KBrF4 [I4/mcm], O substituting for F, 1 in 16 by WC => M_tot per cell 1 Bohr magnetons, largest atomic spin magnetic moment 0.463 Bohr magnetons
(001)-oriented VPt4Pd2 surface [C2/m], 12.2 Å thick by r2SCAN+SOC => computed electronic band gap 0.0 eV
ordered LiTa1.75Nb1.25O8 [P1] by PBEsol => formation energy per atom -2.8 eV atom⁻¹
Rb2TeO2F4 [I4/m] by PBEsol => formation energy per atom -2.1 eV atom⁻¹
FeAlGe [P42/mmc] by PBEsol => near-Fermi-level density of states (DOS, window half-width ≈ 0.4 eV) 0.681 states/eV per atom
ordered LaZnAl0.25In0.75 [Pm] by r2SCAN => avg. distance from Al to its 4 NNs 2.801 Å, avg. distance from In to its 4 NNs 2.871 Å
(10-11)-oriented Au6Zn8Ga surface [R-3], 11.9 Å thick by GAM (remark: doubtful: the cells may differ in a second way, such as a distortion that only some of them made, so their differences needn't come from the stated change) => near-Fermi-level density of states (DOS, window half-width ≈ 0.2 eV) 0.291 states/eV per atom
Co7Pd4Ni3 [P3m1] by r2SCAN => a 2.590 Å, lattice constant c 29.10 Å
MnGa12 [Im-3], Mn-site Co (CoMn), 1 of 4 replaced by r2SCAN (remark: doubtful) => substitutional energy 0.3 eV
(11-20)-oriented SnHgS2 surface [P-3m1], 9.1 Å thick by LDA => electron affinity 5.0 eV
(010)-oriented GaAl2PSb2 surface [Cm], 4.2 Å thick by r2SCAN => IP 5.5 eV
In7P6As [Cm] by PBEsol => formation energy per atom -0.2 eV atom⁻¹
Li9NS3 [Pm-3m], Cd substituting for Li (8-fold site), 1 in 36 by HISS => computed largest gap near EF 2.731 eV, computed E_LUMO − E_HOMO 1.050 eV, M_tot per cell 1 Bohr magnetons, largest atomic spin magnetic moment 0.106 Bohr magnetons
Pd2Ni3GeSi3 [Amm2], (010) surface, 16.1 Å film by HSEsol => computed electronic band gap 0.0 eV
Ge2As2Te5 [P-3m1], Ge-site Cd (CdGe), 25% Cd substitution by r2SCAN+rVV10 => a 4.136 Å, lattice constant c 16.76 Å, ⟨d⟩ from the doped site to its 6 NNs 2.987 Å, atomic volume change ΔΩ/Ω0 0.303 %
Hg4Zn2Se3Te3 [Pm], Sb substituting for Te (next to 4 Hg), 1 in 6 by r2SCAN+rVV10 (remark: doubtful: the moment doesn't fit the electron count, so bands are partly filled on this k-mesh) => M_tot per cell 0.630 Bohr magnetons, largest atomic spin magnetic moment 0.138 Bohr magnetons
ordered In0.2Al0.8P0.4Sb0.6 [Cm] by r2SCAN => harmonic mean of the directional hole effective masses 0.339 mₑ
HfZr2V2N5 [R-3m], neutral N vacancy defect (Va_{N}) (next to 3 V and 3 Zr), 40 atoms per supercell by PBEsol (remark: doubtful) => near-Fermi-level density of states (DOS, window half-width ≈ 0.4 eV) 0.425 states/eV per atom, spin polarization near the Fermi level 4.16 %, M_tot per cell 0.379 Bohr magnetons, largest atomic spin magnetic moment 1.002 Bohr magnetons
(10-10)-oriented Zr2RuGa3 surface [P63/mmc], 9.0 Å thick by PET-OMat-S (machine-learned potential) => γ_surf 1.4 J/m2
BaIr8P4 [P-1] by r2SCAN+SOC => near-Fermi-level density of states (DOS, window half-width ≈ 0.4 eV) 0.393 states/eV per atom
MgB7 [C2/m], B-site Cd (CdB) (site 2 of 5), 1 of 56 replaced by LDA (remark: doubtful: it includes the strain energy of another functional's geometry) => substitutional energy 6.2 eV
Ru2B3 [P63/mmc], Pd substituting for Ru, 25% Pd by PBEsol+DMFT => largest paramagnetic-state d-shell local moment at long times 0.072 Bohr magnetons, largest instantaneous d-shell magnetic moment 1.527 Bohr magnetons
Y2NO [R-3m], (10-10) surface, 9.8 Å film by HISS (remark: doubtful: it includes the strain energy of another functional's geometry) => γ_surf 1.7 J/m2
(0001)-oriented Mg3Y2Au4 surface [P-3m1], 9.5 Å thick by r2SCAN+SOC (remark: doubtful: it includes the strain energy of another functional's geometry) => γ_surf 0.7 J/m2
(101)-oriented Ta4NiP surface [P4/mcc], 7.6 Å thick by r2SCAN+rVV10 => γ_surf 3.0 J/m2
YScCS [P63mc] by r2SCAN => formation energy per atom -1.6 eV atom⁻¹
(10-10)-oriented RuCo3 surface [P-3m1], 11.1 Å thick by mBEEF => near-Fermi-level density of states (DOS, window half-width ≈ 0.2 eV) 0.881 states/eV per atom, spin polarization near the Fermi level -42.83 %, largest atomic spin magnetic moment 2.004 Bohr magnetons
fergusonite LuNbO4 [C2/c], O-site P (PO) (4-fold site), 12.5% P substitution by PBEsol => computed E_LUMO − E_HOMO 0.091 eV
In4GaAlSb6 [C2] by r2SCAN+SOC (remark: doubtful: it includes the strain energy of another functional's geometry) => formation energy per atom 0.0 eV atom⁻¹
Fe5CoPt2 [I4/mmm] by PBEsol+DMFT => largest paramagnetic-state d-shell local moment at long times 2.042 Bohr magnetons, largest instantaneous d-shell magnetic moment 2.521 Bohr magnetons
RbPd2F5 [Imma], neutral F vacancy (site 2 of 2), 32-atom cell by PBEsol (remark: doubtful: the cell isn't fully relaxed) => near-Fermi-level density of states (DOS, window half-width ≈ 0.4 eV) 0.448 states/eV per atom
ordered MgAl0.5Ga1.5O4 [R-3m] by r2SCAN => S-wave velocity of the polycrystalline material 4.338 km s⁻¹, Debye temperature (elastic) 665.6 K